Simulation summary

According to DFT (r2SCAN), AgCO2N3 [Pbcm] has a calculated band gap of 2.7 eV.

At the hybrid DFT (HSE06) level, Bi2(SeO4)(TeO3)2 [C2/c] shows a calculated band gap of 4.8 eV.

At the hybrid DFT (HSE06) level, LiScS2 [R-3m] shows a calculated band gap of 2.5 eV.

At the hybrid DFT (HSE06) level, MgCd2Te3 [I-4m2] shows a calculated band gap of 2.1 eV.

At the hybrid DFT (HSE06) level, Cu3TeS3Cl [R3m] shows a calculated band gap of 1.9 eV.

According to hybrid DFT (HSE06), Ba3SrSb2O9 [P-1] has a calculated band gap of 5.1 eV.

At the hybrid DFT (HSE06) level, Ag8Cd15PdAl8O32 [C2] shows a calculated band gap of 1.3 eV.

At the hybrid DFT (HSE06) level, Pb16Zr12Ti3RuO48 [P1] shows a calculated band gap of 2.1 eV.